Calculated properties

In experiments on Na2SiO3 (Cmc21), the density is 2.614 g/cm³. When monoclinic disodium metasilicate in No. 12 is calculated with DFT (r2SCAN), the theoretical density is 3.57 g/cm3, the formation energy with respect to competing phases is 241 meV per atom and the cohesive energy per atom is 4.87 eV per atom.
When K2CuMnF6 in I4/mmm is calculated with hybrid DFT (HSE06), the calculated E<sub>gap</sub> is 1.3 eV.
We ran r2SCAN+rVV10 with independent particles and HSE06's gap, at long wavelengths on monoclinic Pd<sub>3</sub>SeS<sub>3</sub>Cl<sub>2</sub> in No. 8 (gap: HSE06, wavelength: 2000, thickness: 500) and found that its static refractive index in the independent-particle approximation is 3.14 and its Δn(ω→0) in the IPA is 0.575.
When rhombohedral TbScS<sub>3</sub> in No. 155 is calculated with DFT (r2SCAN), the V/N is 23 Å^3/atom.